HSE06 ΔSCF on r2SCAN+rVV10 geometries run on Al2O3 (amorphous, 7.2 surface OH per nm²), C atom (bonded to H, C and N; one of 2 alike) of intact adsorbed 1,3-dimethylimidazol-2-ylidene, adsorbate coverage of 0.90 per nm² (remark: not checked against measurements; one small patch, and a learned potential made the glass; the surface is metastable, as it has a lower form) finished: core-level C 1s binding-energy shift (relative to C bonded to H, C and N in gaseous IMe) = 0.80 eV